Formula, System, Functional, Distance between the central Sb atom and a coordinating H atom [Å], Distance between the central Sb atom and a coordinating C atom [Å], C–Sb–C interatomic angle [degrees], Bond angle ∠(C–Sb–H) [degrees]
gaseous SbH(tBu)2⁺, "doublet, cation of: bis(tert-butyl)hydridoantimony", ωB97X-D3(BJ), 1.688, 2.165, 119, 105